According to r²SCAN+rVV10, the etch step (*O)3Si(OCH3) + HF(g) → (*O)3SiF + CH3OH(g) (HF replacing OCH3) on α-cristobalite SiO2(101) with 4.9 OCH3 per nm² (1.63 nm² cell) has a highest occupied level of the slab (before the step, relative to vacuum) of -6.72 eV, a lowest unoccupied level of the slab (before the step, relative to vacuum) of -0.48 eV and a change in the cell's outward dipole (at the transition state, from the surface before the step) of 0.12 e Å.